Computed values

DFT-HSE06 predicts that a vacancy of W in free-standing monolayer 2H-WS2 (remark: a charge is only barely stable) has an upper limit of the stable charge-state range of 0.00 e and a minimum stable charge state of -2 e.
DD-RSH-CAM gives Ir_C in 3C-silicon carbide a max. stable charge state q of 1 e and a lowest thermodynamically stable charge state of 0.00 e.
DFT-HSE06 predicts that Ge_Ga in beta-gallium oxide in No. 12 (Wyckoff letter i, multiplicity 4, bonded to 4 O, mean bond length 1.85 Å) (remark: this method missed its lab check) has a max. stable charge state q of 1 e and a lowest thermodynamically stable charge state of 0.00 e.
r2SCAN with HSE06 band edges gives Sr_Zr in orthorhombic zirconia in No. 29 (remark: a further charge may be stable) a max. stable charge state q of 0.00 e and a lowest thermodynamically stable charge state of -2 e.
DD-RSH-CAM gives La on Ge's site in alpha-GeTe in R3m (remark: a further charge may be stable; this method missed its lab check) a max. stable charge state q of 1 e and a lowest thermodynamically stable charge state of 0.00 e.
r2SCAN+rVV10 with HSE06 band edges gives H_P in indium phosphide a max. stable charge state q of 2 e and a lowest thermodynamically stable charge state of 0.00 e.
dielectric-dependent range-separated hybrid r2SCAN gives an adatom of Bi on free-standing monolayer 1T-ZrS2 (remark: a further charge may be stable) an upper limit of the stable charge-state range of 2 e and a minimum stable charge state of -1 e.
DD-RSH-CAM predicts that Au_Hf in orthorhombic HZO in No. 65 (remark: a further charge may be stable) has a max. stable charge state q of 1 e and a lowest thermodynamically stable charge state of -3 e.
DD-RSH-CAM predicts that Na_i in tellurium-I (remark: a lower state may be missing; this method missed its lab check) has a max. stable charge state q of 1 e and a lowest thermodynamically stable charge state of 0.00 e.
r2SCAN with HSE06 band edges predicts that Se_Ge in germanium (remark: a further charge may be stable; a charge may not be stable; this method missed its lab check) has a max. stable charge state q of 2 e.
DD-RSH-CAM gives B_Al in aluminum nitride (remark: a further charge may be stable) a max. stable charge state q of 2 e and a lowest thermodynamically stable charge state of 0.00 e.
DFT-HSE06 predicts that Ni_Hf in monoclinic hafnium oxide in No. 14 (remark: this method missed its lab check) has a max. stable charge state q of 2 e.
DD-RSH-CAM predicts that Pt_Al in α-alumina (remark: the carriers may be the host's own; a charge may not be stable; a further charge may be stable) has a max. stable charge state q of 3 e.
r2SCAN+rVV10 with HSE06 band edges gives Mn_i in h-boron nitride (remark: a lower state may be missing; a further charge may be stable) a max. stable charge state q of 2 e and a lowest thermodynamically stable charge state of -1 e.
DFT-HSE06 predicts that Cu_W in 2H-tungsten diselenide in No. 194 (remark: this method missed its lab check) has a max. stable charge state q of 0.00 e and a lowest thermodynamically stable charge state of -2 e.
r2SCAN with HSE06 band edges predicts that Ti_Dy in cubic dysprosium oxide in No. 206 (substitutional site 8a, coordination number 6 with O ligands, mean bond length at the site 2.28 Å) (remark: this method missed its lab check) has a max. stable charge state q of 1 e and a lowest thermodynamically stable charge state of -1 e.